{"formula": "vacancy-ordered double perovskite rubidium hexabromotitanate(IV)", "case": "Sb_Ti, 1 out of 4", "xc": "r²SCAN", "unit-cell parameter a [Å]": 10.63, "mean distance between the dopant and its 6 nearest neighbours [Å]": 2.688, "ΔV_atom/V_atom [%]": 2.088}